First-principles data

| Crystal | Space group | Case | Method | Result |
|---|---|---|---|---|
| Ga6PAs2Sb3 | Pm | neutral vacant Ga site (site 4 of 6), 24-atom cell | PBEsol | calculated energy separation between the highest filled and lowest empty states 0.000 eV |
| ScGaO3 | C2/m | (100) surface, 6.3 Å film | PBE | mean nearest-neighbour (NN) spacing 1.900 Å; film thickness (nucleus to nucleus) 4.199 Å; minimum interatomic distance 1.853 Å |